compound	space group	case	theory	remark	result
MoSeTe	-	nanosheet	AM05	-	minimum optical phonon frequency ω_min at the Γ point (imaginary modes negative) 133.7 cm⁻¹
In4AsSb3	Amm2	on the lattice of Ga4AsSb3	PBE+D3(BJ)	doubtful	average DOS within approximately ±0.2 eV of the Fermi level 0.022 states/eV per atom
ZrSi	Cmmm	-	revPBE	-	average DOS within approximately ±0.2 eV of the Fermi level 0.472 states/eV per atom; average band velocity magnitude at EF 4.312 10⁵ m/s
WRu₂Al	Fm-3m	-	PET-OMat-S (machine-learned potential)	-	elastic stiffness constant C11 240.0 GPa; elastic stiffness constant C12 248.4 GPa; elastic stiffness constant C44 104.6 GPa